Computed values

With r2SCAN on r2SCAN+rVV10 geometries, we obtain for a slab model of the monoclinic ZrO2 (-111) surface (P21/c, free-standing, 6 cation layers) (2 H2O per face per 44 Å² cell, with 2 Al substituting Zr and 1 O vacancy in the same cell, dopants in the central layers) (remark: not checked against measurements) a solution energy E_sol with respect to α-alumina and monoclinic ZrO2 of 1.454 eV per Al. Calculations on a slab model of the monoclinic HfO2 (-111) surface (P21/c, free-standing, 6 cation layers) (with 2 H2O taken up on each face, doped with 1 Al for Hf and 1 interstitial H per 44 Å² cell, dopants in the middle layers) with PBEsol on r2SCAN+rVV10 geometries (remark: not checked against measurements) yield an energy to incorporate Al from α-Al₂O₃ and H2O while expelling monoclinic HfO2 of 1.015 eV per Al. Calculations on an unsupported slab model of β-Ga2O3(100) built from 6 cation layers of the C2/m crystal (indexed on a 12.2 × 3.0 × 5.8 Å cell, 2×1 supercell, clean, 1 Al substituting for Ga per 35 Å² cell in the outermost cation layer) with r2SCAN+rVV10 (remark: not checked against measurements) yield a solution energy (taking up corundum and giving off β-Ga2O3) of 0.274 eV per Al and a vacuum-level step change ΔΔE_vac (doped minus undoped, dopant side minus opposite side) of -0.05 eV. Calculations on an isolated slab of 6 cation layers cleaved from bulk rutile SnO2 (P42/mnm) along the (110) plane (2×1 cell with bare faces: 2 Al substituted for Sn, 1 V_O, 43 Å² cell, dopant layer = 2nd cation layer from the surface) with PBEsol on r2SCAN+rVV10 geometries (remark: not checked against measurements) yield a solution energy (taking up corundum and giving off rutile SnO2) of 1.064 eV per Al and a vacuum-level step change ΔΔE_vac (doped minus undoped, dopant side minus opposite side) of 0.06 eV.